DFT results

ScV2C2 [R-3m], (20-25) surface; r²SCAN; workfunction: 3.5 eV
orthorhombic Y-Th-Ni compound Y₂ThNi₂ [Immm, No. 71], (112) surface plane, spin-unpolarized; r²SCAN; workfunction: 3.3 eV
Mg2VB5 [Cmcm], (130) surface; r²SCAN; workfunction: 4.6 eV
trigonal Zr₆O₂N [P3̄1m, No. 162], (112̄1) surface plane; r²SCAN; workfunction: 3.5 eV
tetragonal Hf₂OsSi₂ (hafnium osmium silicide) [P4/mbm, No. 127], (221) surface plane; r²SCAN; workfunction: 4.3 eV
tetragonal Sc-Os compound Sc₂Os [I4/mcm, No. 140], (312) surface plane; r²SCAN; workfunction: 3.6 eV
monoclinic Ti₅O (titanium oxide) [C2/c, No. 15], (310) surface plane; r²SCAN; workfunction: 3.3 eV
CrV2O5 [Cmcm], (100) surface; r²SCAN; workfunction: 4.2 eV
rhombohedral Ba₄O₃ (barium oxide) [R3̄m, No. 166], (011̄5) surface plane; r²SCAN+rVV10; workfunction: 2.6 eV
tetragonal Nb₆O (niobium oxide) [P4₂/mnm, No. 136], (001) surface plane; r²SCAN; workfunction: 3.9 eV
indium(III) antimonide-IV [Cmcm, No. 63], (001) surface plane; RPBE; workfunction: 4.4 eV; vs experiment: InSb (F-43m): work function = 4.77 eV (300 K, photoelectric emission)
trigonal BiZnAsO₆ [P3̄1c, No. 163], (0001) surface plane; r²SCAN; workfunction: 6.2 eV
B33 HfPt [Cmcm, No. 63], (111) surface plane; r²SCAN; workfunction: 4.1 eV
hexagonal HfWC₂ (hafnium tungsten carbide) [P6₃/mmc, No. 194], (101̄3) surface plane; r²SCAN; workfunction: 3.5 eV
orthorhombic FeGaB (iron gallium boride) [Cmcm, No. 63], (010) surface plane; r²SCAN; workfunction: 4.6 eV
tetragonal Zr₂N (zirconium nitride) [I4₁/amd, No. 141], (001) surface plane; r²SCAN+rVV10; workfunction: 3.3 eV
LaThC2 [R-3m], (10-17) surface; r²SCAN+rVV10; workfunction: 2.7 eV
hexagonal Tl-Bi compound TlBi₂ [P6/mmm, No. 191], (101̄1) surface plane; r²SCAN+rVV10; workfunction: 3.9 eV
orthorhombic NbV₃C₂ (niobium vanadium carbide) [Imma, No. 74], (013) surface plane; r²SCAN; workfunction: 4.3 eV
Cr2Mn2SiB4 [Immm], (010) surface; r²SCAN; workfunction: 4.8 eV
orthorhombic K-Cu-Au compound KCuAu₄ [Cmmm, No. 65], (131) surface plane; r²SCAN; workfunction: 3.9 eV
Co2ZrIn [Fm-3m], (311) surface; r²SCAN; workfunction: 4.0 eV
TbIr3B2 [P6/mmm], (11-21) surface; r²SCAN; workfunction: 4.6 eV
cubic Ra₂RhH₆ (radium rhodium hydride) [Fm3̄m, No. 225], (110) surface plane; r²SCAN; workfunction: 2.4 eV